Relaxed structures from a DFT study of interstitial F near the interface of amorphous HfO2 on amorphous In3GaZn2O8

They can include metastable forms and reference structures, such as a clean host or a free molecule. Learned potentials proposed many of the starting structures, and made any amorphous part.

A periodic cell (FGa10Hf40In30O160Zn20, charge -1), relaxed in r2SCAN:
261
Lattice="11 0 0 0 11 0 0 0 26.6804" pbc="T T T"
O 7.895 1.141 0.151
In 1.808 9.193 0.237
O 4.335 5.612 0.306
O 4.13 0.186 0.633
O 3.591 8.226 0.681
Ga 0.859 4.103 0.767
In 9.651 1.896 0.998
O 10.589 5.518 0.994
Zn 4.858 1.916 1.108
O 0.343 7.864 1.068
O 6.795 9.684 1.121
O 6.978 5.357 1.45
Zn 6.881 7.533 1.529
In 9.9 9.41 1.848
Zn 7.229 0.412 1.936
O 0.94 10.271 1.881
O 0.543 2.671 1.986
O 1.977 5.051 2.014
In 4.787 9.634 1.996
In 3.704 6.487 2.07
O 8.744 7.57 2.2
In 8.869 5.311 2.301
Ga 0.711 6.465 2.342
In 1.845 1.034 2.446
O 9.211 0.308 2.487
Zn 5.942 4.141 2.488
O 3.508 2.261 2.57
O 6.263 2.263 2.552
O 9.068 3.218 2.778
O 5.329 7.673 2.804
O 2.12 7.357 3.183
O 3.2 10.464 3.264
Zn 2.997 3.912 3.407
O 4.607 5.06 3.503
O 5.901 10.769 3.511
O 10.556 5.859 3.68
Zn 4.47 1.028 3.864
Zn 7.672 2.346 3.922
In 1.674 9.201 3.876
In 10.927 3.57 3.992
O 10.473 9.157 3.967
O 7.881 5.623 4.234
O 0.678 1.357 4.291
In 9.182 7.442 4.501
In 9.966 0.153 4.555
In 5.755 6.595 4.677
O 1.821 3.895 4.929
O 8.047 0.707 4.99
O 7.239 8.095 4.984
In 6.649 9.979 5.323
O 3.557 1.445 5.485
O 7.03 3.078 5.652
O 9.771 3.673 5.688
Ga 8.058 4.649 5.829
O 3.849 6.897 5.775
O 1.891 9.11 5.935
In 1.58 1.425 6.23
In 2.607 5.271 6.303
O 6.272 5.461 6.35
O 4.756 9.731 6.38
O 10.758 0.111 6.535
O 9.851 7.97 6.454
Ga 3.442 8.434 6.687
Ga 4.251 0.447 6.882
Zn 5.472 3.575 6.85
In 7.634 1.463 6.977
Zn 0.263 9.19 6.965
O 7.476 10.386 7.217
O 5.572 1.575 7.436
O 8.748 5.355 7.448
O 3.796 4.174 7.543
O 0.983 5.598 7.497
In 10.524 4.047 7.694
O 2.706 0.403 7.851
Ga 9.105 7.121 7.862
O 0.853 2.376 7.955
O 9.084 2.334 8.116
Zn 6.479 6.012 8.148
O 3.027 8.098 8.497
In 10.351 0.602 8.571
O 7.523 7.605 8.723
O 6.36 4.03 8.795
O 0.527 9.747 8.871
Zn 1.371 6.709 9.038
In 7.031 9.714 9.101
O 10.337 7.054 9.245
Zn 5.422 1.326 9.44
Zn 2.1 2.08 9.408
In 2.636 9.974 9.461
In 4.365 4.441 9.58
O 4.915 10.409 9.596
O 7.287 1.166 9.733
O 9.079 10.045 9.734
In 8.027 3.345 9.787
O 10.037 4.268 9.813
O 5.354 6.375 9.753
O 3.992 2.446 9.919
O 2.689 5.653 10.196
Ga 10.503 8.793 10.268
O 10.456 1.24 10.524
In 3.775 7.376 10.634
O 2.286 0.536 10.748
O 1.236 7.879 10.745
Ga 9.783 5.936 10.777
In 6.994 7.074 11.033
O 6.565 9.087 11.121
O 1.65 3.031 11.19
O 7.992 5.271 11.171
In 8.572 0.571 11.267
O 9.142 7.681 11.339
In 10.617 3.068 11.649
O 3.459 9.159 11.564
Ga 5.092 10.138 11.576
O 8.504 2.7 11.791
Zn 0.763 0.388 11.88
In 3.558 1.959 11.968
O 4.047 4.093 12.092
In 2.045 4.869 12.083
O 10.825 9.689 12.077
O 5.413 0.897 12.229
O 10.862 5.27 12.173
O 5.254 6.818 12.451
In 1.366 8.329 12.792
Zn 8.093 4.253 12.92
O 8.037 10.659 13.011
In 9.134 8.791 13.127
O 10.795 1.501 13.167
Ga 4.982 5.161 13.224
O 2.284 6.489 13.43
O 2.589 0.991 13.565
O 5.175 9.85 13.642
O 6.405 4.152 13.745
O 1.207 3.897 13.93
O 10.682 7.554 13.933
Zn 5.814 8.027 13.936
O 7.672 7.645 13.995
Hf 6.36 0.4 14.206
O 9.258 4.625 14.407
Hf 0.062 5.633 14.393
Zn 3.37 10.374 14.356
Zn 9.79 0.715 14.713
Hf 1.18 2.039 14.705
O 2.255 8.77 14.696
O 5.215 1.927 15.049
O 4.34 5.308 14.982
O 8.087 0.38 15.383
Hf 3.119 6.96 15.383
O 0.49 10.941 15.379
Zn 8.306 6.704 15.513
O 4.893 7.968 15.648
O 10.425 2.42 15.682
Hf 5.849 3.884 15.721
O 1.514 5.838 15.935
O 5.842 10.753 16.149
O 2.469 2.405 16.227
O 7.513 2.775 16.326
O 10.018 5.961 16.275
O 3.113 10.748 16.294
Hf 9.261 3.884 16.433
O 7.011 5.41 16.355
Hf 1.37 9.729 16.663
Hf 4.366 1.216 16.838
O 7.66 7.918 17.014
Hf 5.825 8.914 17.175
Hf 7.821 0.897 17.31
O 4.731 3.373 17.31
O 2.525 7.835 17.306
O 10.818 8.286 17.363
O 0.111 4.087 17.625
O 9.511 10.658 17.649
Hf 0.633 6.413 17.698
Hf 1.997 3.299 17.93
O 5.989 1.254 18.312
O 9.236 2.04 18.265
O 8.599 4.601 18.251
Hf 7.073 6.012 18.325
Hf 9.057 8.783 18.329
O 5.319 7.374 18.397
O 4.523 9.884 18.512
O 7.248 9.998 18.474
O 1.319 10.65 18.46
O 3.39 1.877 18.667
O 2.183 5.16 18.719
O 0.901 2.095 19.119
Hf 10.504 0.521 19.237
O 5.951 4.824 19.319
Hf 3.584 8.139 19.338
Hf 5.289 2.978 19.423
Hf 10.024 3.639 19.456
O 10.657 5.856 19.517
O 8.361 7.147 19.465
O 1.474 7.695 19.726
O 10.052 9.437 19.987
Hf 5.951 10.657 20.024
Hf 2.541 0.631 20.076
O 6.85 2.476 20.547
Hf 1.52 5.76 20.627
O 3.625 6.56 20.607
O 4.562 0.978 20.72
O 9.841 1.895 20.704
O 2.77 9.67 20.705
O 8.773 4.455 20.851
O 5.172 9.004 20.907
O 0.678 0.147 20.983
O 0.513 3.967 20.999
O 4.265 3.598 21.079
Hf 9.292 6.329 21.16
Hf 0.748 9.065 21.228
O 7.49 10.663 21.264
O 2.317 1.863 21.72
O 0.108 6.95 21.901
O 8.028 7.637 21.999
Hf 0.321 2.13 22.065
Hf 7.477 3.457 22.098
Hf 4.398 5.394 22.1
O 6.402 5.205 22.263
O 2.276 5.565 22.49
Hf 4.168 2.079 22.638
Hf 4.085 9.043 22.636
Hf 8.252 9.536 22.617
O 2.098 8.479 22.797
O 10.315 9.45 22.802
O 4.208 10.989 23.126
O 8.703 5.404 23.238
O 4.843 7.164 23.244
O 6.19 2.233 23.308
O 8.904 2.562 23.319
O 4.053 3.985 23.55
O 0.445 0.757 23.643
Hf 7.079 6.759 23.676
O 0.434 3.279 23.798
Hf 1.387 6.804 23.783
O 6.655 8.94 23.754
O 8.595 10.787 24.352
O 3.231 1.862 24.6
Hf 9.659 4.149 24.558
Hf 10.648 10.255 24.729
Hf 7.473 1.589 24.826
O 10.906 5.891 24.824
O 8.603 7.825 24.766
O 3.947 9.044 24.822
O 5.834 5.615 24.94
O 2.821 6.169 25.018
Hf 4.01 0.033 25.23
Hf 1.115 1.925 25.217
O 0.57 8.39 25.17
O 6.085 0.099 25.294
O 7.966 3.427 25.461
Hf 3.854 4.169 25.524
Hf 4.529 7.21 25.575
O 1.933 10.795 25.594
Hf 7.379 9.491 25.766
F 8.675 5.664 26.05
Hf 10.057 7.203 26.124
O 10.718 0.747 26.175
O 10.607 3.261 26.236
O 5.295 3.064 26.346
O 2.183 3.416 26.344
O 6.338 7.81 26.262
Zn 6.701 4.583 26.362
O 9.41 9.311 26.494

A periodic cell (FGa10Hf40In30O160Zn20, charge -1), relaxed in r2SCAN:
261
Lattice="11 0 0 0 11 0 0 0 26.6804" pbc="T T T"
O 5.259 3.373 0.029
O 7.903 0.909 0.053
F 8.116 7.579 0.138
O 5.805 8.65 0.078
In 1.617 9.193 0.303
O 4.309 5.811 0.403
O 4.206 0.153 0.555
Ga 0.796 4.146 0.735
O 3.348 8.241 0.757
In 9.605 1.91 0.94
O 10.398 5.521 0.927
Zn 4.81 1.858 1.097
O 0.187 7.837 1.177
O 6.998 5.475 1.448
O 7.544 9.674 1.508
Zn 6.935 7.652 1.823
In 9.689 9.419 1.902
In 4.681 9.582 1.915
O 0.765 10.287 1.886
O 0.485 2.727 1.962
Zn 5.739 4.14 2.039
O 1.874 5.108 1.974
Zn 7.243 0.488 2.169
In 3.594 6.554 2.179
In 1.696 1.05 2.436
In 8.793 5.325 2.444
Ga 0.614 6.468 2.419
O 9.274 0.473 2.515
O 3.417 2.22 2.533
O 6.251 2.252 2.492
O 8.771 7.536 2.597
O 9.007 3.236 2.779
O 5.257 7.721 2.885
O 3.07 10.457 3.171
O 2 7.355 3.299
Zn 2.975 3.891 3.384
O 4.589 5.023 3.392
O 5.772 10.705 3.438
O 10.539 5.748 3.733
Zn 4.331 0.954 3.83
Zn 7.564 2.469 3.927
In 1.55 9.239 3.89
In 10.885 3.564 4.008
O 10.396 9.243 4.053
O 0.633 1.401 4.31
O 7.833 5.608 4.355
In 9.886 0.235 4.575
In 5.718 6.503 4.7
In 9.123 7.466 4.655
O 7.909 0.689 4.932
O 1.815 3.884 4.915
O 7.13 8.04 5.129
In 6.557 9.947 5.29
O 3.507 1.412 5.479
O 6.985 3.058 5.697
O 9.729 3.634 5.724
O 3.8 6.857 5.77
Ga 8.014 4.614 5.908
O 1.857 9.135 5.942
In 1.54 1.439 6.243
In 2.563 5.238 6.32
O 6.194 5.407 6.413
O 4.693 9.725 6.366
O 10.702 0.141 6.544
O 9.836 7.964 6.541
Ga 3.396 8.408 6.665
Ga 4.201 0.434 6.888
Zn 5.415 3.545 6.903
In 7.588 1.423 6.963
Zn 0.234 9.225 6.968
O 7.421 10.357 7.196
O 5.526 1.551 7.451
O 8.709 5.342 7.5
O 0.936 5.586 7.503
O 3.726 4.135 7.585
In 10.487 4.031 7.719
O 2.665 0.415 7.87
Ga 9.069 7.103 7.927
O 0.814 2.371 7.976
O 9.021 2.317 8.125
Zn 6.42 6.016 8.178
O 2.995 8.084 8.484
In 10.311 0.606 8.582
O 6.313 4.015 8.835
O 7.485 7.592 8.766
O 0.495 9.756 8.875
Zn 1.349 6.703 9.032
In 7.002 9.716 9.1
O 10.324 7.038 9.282
Zn 5.386 1.301 9.449
Zn 2.083 2.061 9.409
In 2.602 9.957 9.461
In 4.328 4.429 9.613
O 4.873 10.382 9.608
O 7.247 1.123 9.744
O 9.054 10.033 9.732
In 7.987 3.326 9.8
O 9.998 4.251 9.832
O 5.316 6.372 9.784
O 3.967 2.427 9.933
O 2.652 5.648 10.204
Ga 10.483 8.794 10.274
O 10.419 1.235 10.533
In 3.732 7.378 10.639
O 1.25 7.912 10.728
O 2.266 0.517 10.757
Ga 9.752 5.925 10.799
In 6.969 7.081 11.05
O 6.562 9.102 11.135
O 1.629 3.016 11.2
O 7.962 5.269 11.187
In 8.54 0.55 11.273
O 9.12 7.676 11.354
O 3.445 9.149 11.603
Ga 5.075 10.129 11.59
In 10.59 3.062 11.653
O 8.47 2.683 11.8
Zn 0.736 0.386 11.871
In 3.54 1.946 11.972
O 4.042 4.091 12.084
In 2.032 4.853 12.088
O 10.805 9.687 12.069
O 5.399 0.892 12.24
O 10.854 5.267 12.173
O 5.244 6.824 12.473
In 1.372 8.349 12.781
Zn 8.07 4.245 12.924
O 8.043 10.66 13.04
In 9.127 8.786 13.137
O 10.788 1.498 13.168
Ga 4.975 5.159 13.223
O 2.256 6.487 13.424
O 2.589 0.984 13.576
O 5.178 9.846 13.651
O 6.392 4.154 13.767
O 1.205 3.893 13.937
O 10.692 7.573 13.923
O 7.672 7.646 14.019
Zn 5.814 8.024 13.961
Hf 6.352 0.406 14.211
O 9.272 4.616 14.383
Hf 0.077 5.656 14.377
Zn 3.374 10.367 14.354
Zn 9.783 0.691 14.704
Hf 1.176 2.034 14.698
O 2.256 8.772 14.688
O 4.319 5.309 14.973
O 5.214 1.935 15.07
O 8.075 0.418 15.395
Hf 3.12 6.971 15.373
O 0.479 10.918 15.367
Zn 8.3 6.72 15.547
O 10.427 2.386 15.686
Hf 5.827 3.91 15.742
O 4.891 7.976 15.673
O 1.529 5.84 15.925
O 5.836 10.743 16.141
O 2.47 2.39 16.22
O 10.037 5.984 16.232
O 7.511 2.82 16.331
O 3.106 10.739 16.294
Hf 9.288 3.887 16.372
O 6.936 5.473 16.363
Hf 1.365 9.735 16.666
Hf 4.35 1.212 16.831
O 7.67 7.96 17.027
Hf 5.83 8.934 17.189
Hf 7.815 0.935 17.314
O 4.684 3.407 17.329
O 2.51 7.837 17.292
O 10.813 8.302 17.38
O 0.144 4.1 17.575
Hf 0.656 6.437 17.68
O 9.505 10.682 17.66
Hf 2.023 3.321 17.91
O 8.645 4.66 18.145
O 5.96 1.272 18.269
O 9.238 2.067 18.26
Hf 7.082 6.001 18.342
Hf 9.053 8.806 18.344
O 5.322 7.366 18.4
O 4.526 9.903 18.505
O 7.256 10.041 18.525
O 1.305 10.68 18.461
O 3.376 1.884 18.669
O 2.205 5.17 18.73
O 0.897 2.143 19.131
Hf 10.504 0.553 19.234
Hf 3.625 8.148 19.337
Hf 5.259 2.955 19.43
Hf 10.05 3.673 19.393
O 6.01 4.774 19.358
O 10.682 5.874 19.474
O 8.34 7.177 19.48
O 1.498 7.706 19.718
O 10.037 9.47 20.011
Hf 2.536 0.653 20.088
Hf 5.98 10.707 20.068
O 6.84 2.292 20.478
O 8.65 4.469 20.622
Hf 1.555 5.781 20.636
O 4.538 1.005 20.711
O 9.812 1.942 20.709
O 3.647 6.588 20.652
O 2.753 9.68 20.707
O 5.148 9.026 20.839
O 0.671 0.172 20.986
O 0.464 4.031 21.001
O 4.334 3.623 21.148
Hf 9.336 6.294 21.104
Hf 0.747 9.059 21.201
O 7.37 10.57 21.48
O 2.333 1.919 21.709
O 0.143 6.954 21.871
Hf 0.337 2.168 22.045
Hf 7.57 3.35 21.95
O 8.123 7.595 22.097
Hf 4.434 5.431 22.186
O 6.448 5.023 22.42
O 2.322 5.544 22.51
Hf 4.01 9.013 22.54
Hf 4.189 2.104 22.675
O 2.052 8.475 22.778
Hf 8.334 9.493 22.757
O 8.911 5.273 22.916
O 10.348 9.411 22.859
O 5.056 7.248 23.076
O 4.215 10.96 23.062
O 6.223 2.212 23.248
O 8.902 2.556 23.302
O 0.486 0.816 23.617
O 4.142 4.022 23.685
Hf 7.272 6.488 23.678
O 0.462 3.325 23.76
Hf 1.424 6.795 23.817
O 8.675 10.861 24.337
O 7.416 8.516 24.356
Hf 9.66 4.193 24.521
O 3.246 1.794 24.599
Hf 7.53 1.577 24.719
O 3.933 9.008 24.679
Hf 10.792 10.274 24.757
O 0.01 5.829 24.876
O 2.939 6.289 25.007
O 5.86 5.884 25.113
O 6.098 0.09 25.165
Hf 1.145 2 25.171
O 0.592 8.292 25.191
Hf 4.006 10.957 25.169
O 8.556 5.904 25.256
O 8.011 3.368 25.54
O 1.901 10.691 25.539
Hf 3.874 4.377 25.647
Hf 4.596 7.394 25.724
Hf 7.475 9.767 26.11
O 10.791 0.821 26.169
O 10.608 3.289 26.193
Hf 10.054 7.102 26.193
O 2.184 3.533 26.296
Zn 7 4.818 26.317
O 9.599 9.33 26.274

A periodic cell (FGa10Hf40In30O160Zn20, net moment 1 μB), relaxed in r2SCAN:
261
Lattice="11 0 0 0 11 0 0 0 26.6804" pbc="T T T"
O 7.862 1.058 0.167
In 1.797 9.186 0.234
O 4.336 5.589 0.263
O 4.134 0.182 0.616
O 3.576 8.206 0.653
Ga 0.832 4.085 0.801
In 9.625 1.872 1.002
O 10.602 5.516 1.02
Zn 4.843 1.924 1.097
O 0.345 7.858 1.08
O 6.754 9.651 1.056
O 6.975 5.342 1.481
Zn 6.889 7.47 1.631
In 9.916 9.402 1.848
Zn 7.194 0.4 1.946
O 0.944 10.273 1.873
O 0.52 2.658 2.009
O 1.985 5.037 2.019
In 3.708 6.455 2.045
In 4.732 9.606 1.978
O 8.758 7.558 2.18
In 8.88 5.291 2.315
Ga 0.725 6.459 2.36
O 9.179 0.279 2.489
In 1.837 1.033 2.464
Zn 5.958 4.12 2.532
O 6.248 2.239 2.568
O 3.503 2.257 2.557
O 9.052 3.196 2.77
O 5.3 7.668 2.805
O 2.142 7.361 3.165
O 3.202 10.459 3.261
Zn 3.001 3.899 3.426
O 5.92 10.734 3.436
O 4.606 5.054 3.501
O 10.565 5.851 3.693
Zn 4.494 1.024 3.839
Zn 7.678 2.347 3.94
In 1.678 9.191 3.886
In 10.927 3.549 4.008
O 10.477 9.145 3.962
O 7.885 5.614 4.234
O 0.671 1.335 4.297
In 9.192 7.427 4.514
In 9.954 0.133 4.568
In 5.735 6.593 4.693
O 1.822 3.877 4.939
O 7.235 8.095 4.922
O 8.029 0.695 4.987
In 6.652 9.97 5.309
O 3.568 1.428 5.456
O 7.027 3.074 5.658
O 9.761 3.657 5.686
Ga 8.054 4.645 5.837
O 3.839 6.891 5.774
O 1.885 9.1 5.936
In 1.587 1.409 6.232
In 2.602 5.261 6.316
O 4.755 9.724 6.336
O 6.275 5.464 6.353
O 10.752 0.102 6.536
O 9.84 7.975 6.457
Ga 3.441 8.431 6.687
Ga 4.258 0.438 6.864
Zn 5.473 3.57 6.863
In 7.629 1.452 6.992
Zn 0.262 9.184 6.975
O 7.465 10.372 7.208
O 5.567 1.569 7.432
O 8.755 5.351 7.444
O 0.974 5.597 7.496
O 3.798 4.171 7.551
In 10.525 4.039 7.697
O 2.713 0.386 7.83
Ga 9.106 7.116 7.868
O 0.858 2.368 7.951
O 9.086 2.332 8.113
Zn 6.473 6.011 8.156
O 3.03 8.099 8.494
In 10.354 0.6 8.574
O 7.522 7.601 8.721
O 6.359 4.03 8.792
O 0.53 9.748 8.872
Zn 1.37 6.706 9.041
In 7.032 9.708 9.101
O 10.34 7.055 9.246
Zn 5.417 1.32 9.438
Zn 2.095 2.088 9.414
In 2.639 9.975 9.46
In 4.366 4.44 9.591
O 4.914 10.403 9.591
O 7.285 1.164 9.716
O 9.08 10.045 9.729
In 8.026 3.348 9.785
O 10.037 4.269 9.812
O 5.353 6.375 9.759
O 3.99 2.443 9.916
O 2.687 5.654 10.195
Ga 10.505 8.794 10.271
O 10.453 1.241 10.524
In 3.773 7.377 10.638
O 2.285 0.539 10.743
O 1.241 7.883 10.745
Ga 9.783 5.938 10.778
In 6.995 7.076 11.039
O 6.57 9.091 11.123
O 1.649 3.033 11.193
O 7.992 5.272 11.168
In 8.565 0.572 11.259
O 9.143 7.683 11.339
In 10.614 3.07 11.645
O 3.46 9.163 11.567
Ga 5.093 10.139 11.574
O 8.5 2.699 11.787
Zn 0.761 0.392 11.876
In 3.56 1.959 11.967
O 4.05 4.096 12.085
In 2.045 4.872 12.083
O 10.826 9.693 12.077
O 5.416 0.898 12.224
O 10.862 5.272 12.174
O 5.254 6.823 12.453
In 1.368 8.336 12.792
Zn 8.094 4.254 12.915
O 8.039 10.667 13.01
In 9.134 8.797 13.125
O 10.799 1.508 13.167
Ga 4.985 5.164 13.218
O 2.291 6.497 13.428
O 2.591 0.996 13.567
O 5.176 9.856 13.646
O 6.406 4.154 13.742
O 1.212 3.906 13.933
O 10.684 7.559 13.932
Zn 5.815 8.032 13.935
O 7.673 7.65 13.992
Hf 6.363 0.404 14.201
O 9.254 4.635 14.406
Hf 0.061 5.638 14.389
Zn 3.371 10.377 14.355
Zn 9.787 0.726 14.705
Hf 1.182 2.047 14.701
O 2.251 8.775 14.705
O 5.215 1.932 15.048
O 4.342 5.31 14.978
O 8.09 0.378 15.383
Hf 3.124 6.96 15.375
O 0.49 10.955 15.383
Zn 8.306 6.707 15.507
O 4.893 7.973 15.648
O 10.425 2.431 15.682
Hf 5.849 3.887 15.714
O 1.516 5.845 15.934
O 2.473 2.41 16.228
O 5.845 10.763 16.155
O 7.515 2.776 16.325
O 10.018 5.967 16.277
O 3.115 10.752 16.299
Hf 9.258 3.891 16.425
O 7.014 5.411 16.354
Hf 1.368 9.74 16.654
Hf 4.366 1.225 16.832
O 7.658 7.924 17.011
Hf 5.828 8.922 17.17
Hf 7.82 0.899 17.306
O 4.74 3.383 17.314
O 2.531 7.835 17.316
O 10.821 8.292 17.363
O 0.107 4.091 17.627
Hf 0.632 6.419 17.686
O 9.516 10.66 17.65
Hf 1.991 3.302 17.926
O 5.985 1.262 18.314
O 9.234 2.035 18.275
O 8.594 4.596 18.254
Hf 7.067 6.01 18.32
Hf 9.056 8.787 18.32
O 5.314 7.379 18.393
O 4.522 9.887 18.521
O 7.249 10.004 18.473
O 1.323 10.648 18.469
O 3.388 1.889 18.671
O 2.186 5.163 18.72
O 0.897 2.098 19.123
Hf 10.503 0.521 19.238
O 5.946 4.838 19.344
Hf 3.573 8.142 19.302
Hf 5.281 2.987 19.418
Hf 10.021 3.634 19.448
O 8.364 7.142 19.449
O 10.663 5.861 19.513
O 1.466 7.701 19.726
O 10.041 9.439 19.999
Hf 5.954 10.678 20.015
Hf 2.544 0.635 20.072
O 6.844 2.482 20.539
Hf 1.529 5.762 20.618
O 3.622 6.584 20.606
O 4.561 0.995 20.724
O 9.841 1.898 20.717
O 2.784 9.667 20.712
O 8.774 4.46 20.849
O 5.206 9.033 20.931
O 0.687 0.15 20.986
O 0.511 3.979 21
O 4.263 3.607 21.095
Hf 9.322 6.331 21.12
Hf 0.756 9.069 21.217
O 7.512 10.723 21.239
O 2.32 1.879 21.718
O 0.122 6.947 21.904
O 8.11 7.692 21.962
Hf 0.331 2.145 22.057
Hf 7.479 3.461 22.079
Hf 4.394 5.409 22.084
O 6.403 5.211 22.283
O 2.286 5.553 22.491
Hf 4.165 2.099 22.638
Hf 4.067 9.059 22.607
Hf 8.284 9.592 22.57
O 2.086 8.482 22.803
O 10.329 9.454 22.812
O 4.177 0.007 23.118
O 8.722 5.417 23.233
O 4.832 7.168 23.24
O 6.186 2.23 23.3
O 8.869 2.57 23.34
O 0.438 0.77 23.638
O 4.128 4.029 23.596
Hf 7.122 6.794 23.582
O 6.708 8.942 23.744
O 0.408 3.29 23.808
Hf 1.364 6.799 23.764
O 8.61 10.793 24.342
O 3.217 1.896 24.607
Hf 9.634 4.154 24.577
Hf 10.686 10.247 24.727
Hf 7.455 1.592 24.802
O 10.905 5.885 24.836
O 3.971 9.056 24.809
O 8.545 7.768 24.855
O 6.026 5.849 25.042
O 2.819 6.171 25.015
Hf 4.003 0.042 25.216
Hf 1.079 1.928 25.218
O 0.569 8.367 25.173
O 6.08 0.091 25.254
O 7.947 3.393 25.511
Hf 3.777 4.13 25.55
Hf 4.499 7.213 25.533
O 1.911 10.774 25.562
Hf 7.432 9.509 25.72
F 8.722 5.597 26.099
O 10.703 0.746 26.177
Hf 10.06 7.179 26.154
O 5.279 3.083 26.336
O 10.584 3.254 26.253
O 2.147 3.373 26.384
Zn 6.69 4.586 26.385
O 6.298 7.889 26.432
O 9.434 9.318 26.482
